First-principles data

Compound & Space group & Case & Method & Remark & Result \\
\hline
monoclinic TaAu$_5$ & C2/m, monoclinic & (100) face, 17.9 Å slab & r2SCAN+SOC & doubtful: it includes the strain energy of another functional's geometry & surface energy 1.1 J m-2 \\
orthorhombic YbCuBi & Cmc2$_1$, orthorhombic & Zn at the Cu position ($\mathrm{Zn_{Cu}}$), 1 in every 8 substituted & AM05 & doubtful & near-Fermi-level density of states (DOS, window half-width ≈ 0.4 eV) 0.212 states/eV per atom \\
hexagonal Hf$_2$Mo$_3$Si & P6$_3$/mmc, hexagonal & neutral Mo vacancy defect ($\mathrm{Vac_{Mo}}$), 36 atoms per supercell & HISS & - & near-Fermi-level density of states (DOS, window half-width ≈ 0.4 eV) 0.544 states/eV per atom \\
orthorhombic Ca$_2$TiO$_4$ & Fddd, orthorhombic & neutral Ti vacancy defect ($\mathrm{Vac_{Ti}}$), 28 atoms per supercell & SCAN+rVV10 & doubtful: the run may have ended in a false, metastable or unconverged electronic or spin state & total magnetic moment per cell 4 Bohr magnetons; largest single-site spin moment (m$_{max}$) 0.831 Bohr magnetons \\
monoclinic Cu$_2$HfSe$_3$ & C2/m, monoclinic & (110) face, 7.5 Å slab & HLE16 & - & electron affinity χ 5.2 eV \\
orthorhombic hafnium germanate & Cmmm, orthorhombic & (010) face, 13.3 Å slab & LAK & - & calculated minimum direct band gap 2.193 eV \\
trigonal RhCo$_3$Pt$_2$ & P$\bar{3}$m1, trigonal & - & DFT (r2SCAN) & - & unit-cell parameter a 2.672 angstrom; cell length c 12.78 angstrom; D$_{calc}$ 14.08 g/cc; average nearest-neighbour interatomic distance 2.615 angstrom; shortest interatomic distance 2.587 angstrom \\
Ca2Ni2GaC & Immm & - & MACE-MPA-0 (machine-learned potential) & without LO-TO splitting & maximum zone-center phonon frequency (no LO-TO splitting) 799 cm-1 \\